Cs3In2F9 (space group P-3m1) by r2SCAN meta-GGA => distance between the nearest indium and fluorine atoms 2.02 Å, distance between the nearest cesium and fluorine atoms 3.04 Å
CsMn4S8 (space group R-3m) by r²SCAN+rVV10 => distance between the nearest manganese and sulfur atoms 2.34 Å, distance between the nearest cesium and sulfur atoms 3.51 Å
SrMn₄Sb₁₂ (space group #204) by r2SCAN meta-GGA => distance between the nearest manganese and antimony atoms 2.74 Å, distance between the nearest strontium and antimony atoms 3.61 Å
AlTe (space group C2/m) by r²SCAN+rVV10 => shortest Al–Al distance 2.54 Å, distance between the nearest aluminum and tellurium atoms 2.66 Å